Simulation summary

near-interfacial O_i defect in an a-ZrO$_2$/a-Al$_2$O$_3$ stack (site in a-ZrO$_2$ at 3.2 Å from interface no. 2, bound to 2 O in the +2 state and to 3 Zr in the -2 state) was studied in r2SCAN meta-GGA (remark: one site in one model; shallow levels aren't counted; its depth differs with its charge), where its q(E$_F$ = E$_{VBM}$), a-ZrO$_2$ equals 2 e and its q(E$_F$ = E$_{CBM}$), a-ZrO$_2$ equals -2 e.